First-principles data

[PBEsol ΔSCF on r²SCAN+rVV10 geometries] amorphous SiO2 surface at a coverage of 4.1 OH per nm², C atom (in C4H12NSi; bonded to 3 H and C; one of 2 alike) of the adsorbed product of the step O-H* + SiH2(NEt2)2 → O-SiH2(NEt2)* + HNEt2, 0.69 nm⁻² coverage (remark: not checked against measurements; one small patch, and a learned potential made the glass; the surface is metastable, as it has a lower form; the product may have lower forms): core-level C 1s binding-energy shift (relative to C bonded to 3 H and C in gaseous SiH2(NEt2)2) = -0.10 eV